Computed values

| Compound | System | Method | Remark | Result |
|---|---|---|---|---|
| SiCl4 on GaN(0001) covered by F at three-quarters of a monolayer, counted per top Ga atom | undissociated, 0.95 molecules/nm² | r2SCAN+rVV10 | not checked against measurements; partly dissociated, with a bond stretched by over 18%; the slab has an unscreened polarization field; at best metastable, as a reacted form is lower in r2SCAN+rVV10; a bond of the surface opens | binding energy to the surface (negative if bound) -1.13 eV |
| H2O on O/Mo(110) at an O precoverage of 10.7 atoms/nm² | A = 1.12 nm² | r2SCAN+rVV10//rev-vdW-DF2 | the same calculation in rev-vdW-DF2 missed its lab check on clean surfaces; the layer rearranges into a lower form than its reference | ΔE_ads (negative for stable adsorption) -0.96 eV; ΔE_ads relative to the clean surface (positive = weaker adsorption) -0.16 eV |
| SiMe3(OMe) adsorbed on fluorinated α-Al2O3(0001), with 15.3 bridging F per nm² | undissociated, 0.73 molecules/nm² | ωB97M-V//r2SCAN+rVV10 | not checked against measurements | binding energy to the surface (negative if bound) -0.45 eV |
| SiCl4 adsorbed on the clean adatom–rest-atom reconstructed Ge(111)-(2×2) surface | undissociated, 0.60 molecules/nm² | r2SCAN+rVV10 | this method missed its lab check; at best metastable, as a reacted form is lower in r2SCAN+rVV10 | binding energy to the surface (negative if bound) -0.48 eV |